* m-HfO₂, indium-strontium pair (In_Hf–Sr_Hf): r²SCAN (remark: the host may rearrange around In_Hf–Sr_Hf(0); the host may rearrange around Sr_Hf(+1)) binding energy (positive if they attract) (In_Hf(-1) + Sr_Hf(+1) → In_Hf–Sr_Hf(0)) 0.79 eV
* m-O₂Zr, calcium-calcium pair (Ca_Zr–Ca_Zr): r²SCAN (remark: the host may rearrange around Ca_Zr–Ca_Zr(0); the host may rearrange around Ca_Zr(0)) binding energy (positive if they attract) (Ca_Zr(0) + Ca_Zr(0) → Ca_Zr–Ca_Zr(0)) 0.33 eV